{"compound": "amorphous InGaZnO4 (cooled at 3 K/ps)", "system": "In atom (neighbours O at 2.06, 2.09, 2.22, 2.23, 2.26 and 2.26 Å; nearest metal Ga at 3.02 Å; 2.8 Å from the defect) at interstitial H (charge +1; as a hydroxyl; nearest metals Ga at 2.5 Å, Zn at 2.7 Å, Zn at 2.7 Å, In at 2.8 Å and Zn at 2.8 Å)", "method": "HSE06 ΔSCF on r2SCAN geometries", "remark": "not checked against measurements; a learned potential made the glass; without the cell's charged background, about 0.2 eV higher per unit of positive charge", "ΔBE(In 3d) relative to the In mean in the defect-free film [eV]": 0.05}